Computed values

4H-SiC, P_C-Sc_Si complex, 4H polytype, charge +1, spin 1/2, on the quasi-cubic site of C and the quasi-cubic site of Si, about Cs symmetry, nucleus: Si with 4 C at 1.87 to 1.89 Å, 4.48 Å from the atom with the most spin, mean of 2 alike / DFT-HSE06 (remark: the isotropic part lacks core polarization) / isotropic HFCC of ²⁹Si: -6.04 MHz / silicon-29 dipolar hyperfine coupling constant (A∥ − A_iso)/2: -2.52 MHz